First-principles data

Compound, Symmetry, Method, Result
Zn2GaCr3Se8, R-3m, r2SCAN, V/N 21 Å3/atom
Gd2OBr2, "P-3m1, No. 164", r2SCAN+rVV10, magnetic moment per atom 0.0 μB/atom